Simulation summary

lithium metaphosphate (P2_1/c, #14)
functional: HSE06
calculated minimum direct energy gap: 7.64 eV
calculated band gap in the presence of spin-orbit coupling: 7.64 eV

LaCuMgS3 (P2_1/m, #11)
functional: HSE06
calculated band gap: 1.75 eV